Within r²SCAN, gadolinium oxytelluride [I4/mmm, #139] (temperature: 300) (remark: without scattering by spins) is found to have a lattice thermal conductivity in its best direction at 300 K by the Boltzmann equation in r2SCAN of 6.51 W/(m K), a mean lattice thermal conductivity with one isotope of each element at 300 K by the Boltzmann equation in r2SCAN of 5.03 W/(m K), a lattice thermal conductivity along a at 300 K by the Boltzmann equation in r2SCAN of 6.51 W/(m K), a lattice thermal conductivity along b at 300 K by the Boltzmann equation in r2SCAN of 6.51 W/(m K) and a lattice thermal conductivity along c at 300 K by the Boltzmann equation in r2SCAN of 1.92 W/(m K).
CdZnAs4 [F222] (temperature: 300) was studied in r2SCAN+rVV10, where its lattice thermal conductivity in its best direction at 300 K by the Boltzmann equation in r2SCAN equals 4.90 W/(m K), its mean lattice thermal conductivity with one isotope of each element at 300 K by the Boltzmann equation in r2SCAN equals 3.91 W/(m K), its share of the heat-carrying phonons' scattering that is by four-phonon collisions at 300 K by the Boltzmann equation in r2SCAN equals 8.1 %, its free path beyond which half of the heat is carried at 300 K by the Boltzmann equation in r2SCAN equals 67.8 nm, its lattice thermal conductivity along a at 300 K by the Boltzmann equation in r2SCAN equals 3.56 W/(m K) and its lattice thermal conductivity along b at 300 K by the Boltzmann equation in r2SCAN equals 3.18 W/(m K).
CaBi2O6 [P-31m] was studied in r²SCAN, where its lattice thermal conductivity in its best direction at 300 K by the Boltzmann equation in r2SCAN equals 8.25 W/(m K).
Co4Al2O9 [P-3c1, #165] (temperature: 300) was studied in r²SCAN, where its lattice thermal conductivity in its best direction at 300 K by the Boltzmann equation in r2SCAN equals 45.42 W/(m K), its mean lattice thermal conductivity with one isotope of each element at 300 K by the Boltzmann equation in r2SCAN equals 44.29 W/(m K), its share of the heat-carrying phonons' scattering that is by four-phonon collisions at 300 K by the Boltzmann equation in r2SCAN equals 1.4 %, its free path beyond which half of the heat is carried at 300 K by the Boltzmann equation in r2SCAN equals 131.5 nm, its lattice thermal conductivity along a at 300 K by the Boltzmann equation in r2SCAN equals 45.42 W/(m K) and its lattice thermal conductivity along b at 300 K by the Boltzmann equation in r2SCAN equals 45.42 W/(m K).
Within r²SCAN, BeSiB2N4 [I-4, #82] (temperature: 300) is found to have a lattice thermal conductivity in its best direction at 300 K by the Boltzmann equation in r2SCAN of 261.28 W/(m K), a mean lattice thermal conductivity with one isotope of each element at 300 K by the Boltzmann equation in r2SCAN of 285.18 W/(m K), a share of the heat-carrying phonons' scattering that is by four-phonon collisions at 300 K by the Boltzmann equation in r2SCAN of 1.1 %, a free path beyond which half of the heat is carried at 300 K by the Boltzmann equation in r2SCAN of 255.6 nm, a lattice thermal conductivity along a at 300 K by the Boltzmann equation in r2SCAN of 261.28 W/(m K) and a lattice thermal conductivity along b at 300 K by the Boltzmann equation in r2SCAN of 261.28 W/(m K).
Within r2SCAN+rVV10, ordered Mg0.5Zn0.5Se [R3m, #160] (temperature: 300) is found to have a lattice thermal conductivity in its best direction at 300 K by the Boltzmann equation in r2SCAN of 13.05 W/(m K), a mean lattice thermal conductivity with one isotope of each element at 300 K by the Boltzmann equation in r2SCAN of 12.84 W/(m K), a share of the heat-carrying phonons' scattering that is by four-phonon collisions at 300 K by the Boltzmann equation in r2SCAN of 17.1 %, a free path beyond which half of the heat is carried at 300 K by the Boltzmann equation in r2SCAN of 59.3 nm, a lattice thermal conductivity along a at 300 K by the Boltzmann equation in r2SCAN of 13.05 W/(m K) and a lattice thermal conductivity along b at 300 K by the Boltzmann equation in r2SCAN of 13.05 W/(m K).
Within r²SCAN, ordered In0.25Ga0.75N [Cmc21, #36] is found to have a lattice thermal conductivity in its best direction at 300 K by the Boltzmann equation in r2SCAN of 74.03 W/(m K).
CoAl(BO3)2 [R32] (temperature: 300, grain: 20) was studied in r²SCAN, where its lattice thermal conductivity in its best direction at 300 K by the Boltzmann equation in r2SCAN equals 42.60 W/(m K), its mean lattice thermal conductivity with one isotope of each element at 300 K by the Boltzmann equation in r2SCAN equals 40.36 W/(m K), its share of the heat-carrying phonons' scattering that is by four-phonon collisions at 300 K by the Boltzmann equation in r2SCAN equals 1.8 %, its free path beyond which half of the heat is carried at 300 K by the Boltzmann equation in r2SCAN equals 74.0 nm, its lattice thermal conductivity along a at 300 K by the Boltzmann equation in r2SCAN equals 42.60 W/(m K) and its lattice thermal conductivity along b at 300 K by the Boltzmann equation in r2SCAN equals 42.60 W/(m K).